DFT results

formula  space group  method  lightness in the CIE L*a*b* color space  CIELAB red-green coordinate a*  yellowness (b*)  chroma C*
ZrTiAl$_2$  P4/mmm  DFT (r2SCAN)  75  1  0.00  1